## monoclinic hafnia (P21/c, monoclinic), Te_O, O site in a shell of 3 Hf, mean radius 2.08 Å, charge states 0 and -1 with net moments of 0 μB and 1 μB respectively
DFT (r2SCAN) results
ΔQ in the one-dimensional configuration coordinate diagram (0/-1): 2.32 amu^½ Å
maximum atomic displacement between charge states 0 and -1: 0.16 Å